## hafnium cobalt nickel silicide HfCoNiSi2 [I-4m2]
r2SCAN meta-GGA results
formation energy: -0.7 eV/atom

## La-Pd-Cd-Pb compound La2Pd4CdPb [P-3m1]
GGA-PBEsol results
formation energy: -0.7 eV/atom

## Sn2Si2S4Te3Se, nanosheet
PET-MAD-S 1.6 (machine-learned potential) results
formation energy: -0.2 eV/atom

## AuCu2AsSe3S [Cm]
GGA-PBE results
formation energy: -0.1 eV/atom